Sr2CaH6 in P21/c, no. 14 by r²SCAN → formation energy per atom -0.65 eV/atom
Ta2CN in I41/amd, no. 141, (100) face by r²SCAN → vacuum work function 3.41 eV
Ge2V3S6 in R-3, no. 148, start: HSE06 by G0W0@HSE06 → HSE06+G0W0 band gap 2.27 eV, smallest direct QP gap between same-spin bands from one-shot GW on HSE06 2.34 eV, energy separation between spin-up and spin-down conduction band minima from one-shot GW on HSE06 0.00 eV, VBM spin splitting (G0W0, HSE06 starting point) 0.00 eV
PtGaTaTe5 in P21/m, no. 11 by r2SCAN+rVV10 → ρ 8.17 g/cm³, E_compound − E_competing phases 50 meV per atom, E_coh 4.13 eV/atom, DOS at EF 0.29 per eV per atom
ThMn4C4 in I4/m, no. 87 by r²SCAN → ρ 8.04 g/cm³, E_compound − E_competing phases 99 meV per atom, E_coh 5.56 eV/atom, DOS at EF 0.41 per eV per atom
LiMg8Zn4Ta7N20 in P1, no. 1 by r²SCAN → shear modulus G 51 GPa, Young's modulus (Y) 134 GPa
Cr2SiBi in P-1, no. 2 by r2SCAN+rVV10 → ρ 7.52 g/cm³, E_compound − E_competing phases 91 meV per atom, E_coh 3.78 eV/atom, DOS at EF 0.40 per eV per atom
ScPt2Sn in Fm-3m, no. 225, (110) face by r²SCAN → surface energy per unit area 1.00 J m⁻²
YBe[BO3(OH)](OH) in P21/c, no. 14 by r2SCAN+rVV10 → magnetic moment 0.00 μ_B/atom
Zn2OS in I-42d by r2SCAN+rVV10 → formation energy per atom -1.26 eV/atom
YC in Pccn by r2SCAN+rVV10 → cell volume per atom 17.0 Å³ per atom
Zr2Zn2In in Cmmm, no. 65, no spin by r²SCAN → cell volume per atom 18.9 Å³ per atom
PtSi2O6 in P21/c, no. 14 by r²SCAN → computed direct gap Eg^dir 1.97 eV
HoCrO4 in I41/amd by r2SCAN+U (remark: 4f moments left out) → maximum on-site magnetic moment 0.80 Bohr magnetons, Js 0.15 T, energy of the lowest non-ferromagnetic order relative to the ferromagnetic state 5 meV per magnetic atom
GaGe3N5 in P21 by r²SCAN → computed direct gap Eg^dir 2.74 eV
Ta6Co6Si in P63/mmc by r²SCAN → cell volume per atom 13.4 Å³ per atom
ScNb2Pd in P4/nmm by r²SCAN → cell volume per atom 18.0 Å³ per atom
Er2Al3N5 in Cmc21, no. 36 by r²SCAN → ρ 6.70 g/cm³, E_compound − E_competing phases 113 meV per atom
ZnGe2(NH3)2(CH3)2SeS3 in P1, no. 1, (1-10) face by r²SCAN → surface energy per unit area 0.17 J m⁻²
Sc2MoO5 in C2/m, no. 12 by PET-MAD, harmonic, on a structure that the potential relaxed and DFT didn't → MLIP-predicted lowest ω_opt(Γ) (< 0 if imaginary) 153 cm^-1, highest zone-centre mode wavenumber from an ML force field neglecting LO/TO splitting 750 cm^-1, lowest phonon frequency at cell-doubling wavevectors from a machine-learning potential (negative if imaginary) 63 cm^-1, MLIP minimum phonon frequency ω_min (negative if imaginary, otherwise 0) 0 cm^-1, MLIP maximum phonon frequency 750 cm^-1, MLIP-predicted mean phonon wavenumber 358 cm^-1
Sr6ZrTi3Tc2O18 in I4, no. 79 by r2SCAN+U → cell volume per atom 12.4 Å³ per atom
HgAuBr3 in Cm, no. 8 by HSE06 → computed bandgap energy 2.59 eV
Ni9N in P-31m, no. 162 by r²SCAN → maximum on-site magnetic moment 0.83 Bohr magnetons, Js 0.00 T, modulus of the electron spin polarization P(EF) 0.00 %, energy of the lowest non-ferromagnetic order relative to the ferromagnetic state -10 meV per magnetic atom
TiO2(CO2) in R-3m, no. 166 by r2SCAN+rVV10 → formation energy per atom -2.21 eV/atom
MnTe2 in P-3m1, no. 164 by r2SCAN+rVV10 → ρ 6.49 g/cm³, E_compound − E_competing phases -21 meV per atom, E_coh 3.21 eV/atom, DOS at EF 0.41 per eV per atom [lab value: MnTe2 (Pa-3): density 6.15 g/cm³ (from lattice constant)]
V9InSn2 in P-3c1, no. 165, (10-14) face by PBEsol → surface energy per unit area 2.08 J m⁻²
Sc3Co4Pd2In3 in I4/mmm, (001) surface by r²SCAN → surface energy per unit area 1.55 J m⁻²
YHfGe2N5 in P21/m, no. 11 by r²SCAN → ρ 7.40 g/cm³, E_compound − E_competing phases 103 meV per atom, E_coh 5.60 eV/atom
Ba3Fe2Sc2Si2O5 in I4/mmm, no. 139 by r²SCAN → maximum on-site magnetic moment 2.45 Bohr magnetons, Js 0.00 T, modulus of the electron spin polarization P(EF) 0.00 %, energy of the lowest non-ferromagnetic order relative to the ferromagnetic state -76 meV per magnetic atom
Ag2MgO2 in R-3m, no. 166 by r²SCAN → formation energy per atom -1.09 eV/atom
WCo2Pt in Fm-3m, no. 225 by r²SCAN → ρ 15.62 g/cm³, E_compound − E_competing phases 133 meV per atom, E_coh 5.77 eV/atom, DOS at EF 0.43 per eV per atom
Zr2Ti6CrMn6Fe9 in R-3m, (10-11) surface by r²SCAN → surface energy per unit area 2.52 J m⁻²